{"formula": "4H-carborundum", "case": "substitutional La impurity at the C site, 4H structure, off-center La_C(h) with charge +3 at 1 × 10²⁰ cm⁻³, phonon scattering by carriers excluded, direction-averaged", "xc": "HSE06 (partly with r²SCAN force constants) + T-matrix and Boltzmann transport", "remark": "the same calculation in r2SCAN missed its lab check on dopants that give free carriers; the defect's scattering is probably a little low; from a small supercell, whose images affect the defect strongly", "lattice thermal conductivity κL at room temperature including only the force-constant perturbation of the defect [W m-1 K-1]": 161}
{"formula": "w-aluminium nitride", "case": "substitutional Ir impurity at the Al site, defect conc. 1E20/cm3, q = -1, 3 unpaired e⁻, excl. free-carrier scattering", "xc": "r²SCAN + T-matrix and Boltzmann transport", "remark": "this method missed its lab check on dopants that give free carriers; the defect's scattering is probably a little low; leaves out scattering by the defect's spin or reorientation", "phonon thermal conductivity normal to the c-axis at room temperature [W m-1 K-1]": 109, "lattice contribution to the thermal conductivity in the c direction at room temperature [W m-1 K-1]": 119}
{"formula": "beta-gallia", "case": "Si in an interstitial position, direction-averaged, q = +4, n_def = 1e20 cm⁻³, carrier-phonon scattering not included", "xc": "PBEsol (partly with r²SCAN force constants) + T-matrix and Boltzmann transport", "remark": "the same calculation in r2SCAN missed its lab check on dopants that give free carriers; the defect's scattering is probably a little low; rough, as a distortion around the defect is nearly unstable", "κ_lat at room temperature with defect-induced IFC changes alone (defect mass set to zero) [W m-1 K-1]": 8.58}
{"formula": "wurtzite gallium(III) nitride", "case": "substitutional Bi impurity at the Ga site, direction-averaged, q = +2, n_def = 1e20 cm⁻³, carrier-phonon scattering not included", "xc": "HSE06 (partly with r²SCAN force constants) + T-matrix and Boltzmann transport", "remark": "the same calculation in r2SCAN missed its lab check on dopants that give free carriers; from a small supercell, whose images affect the defect strongly", "phonon thermal conductivity at room temperature with the defect's mass mismatch but unchanged force constants [W m-1 K-1]": 106}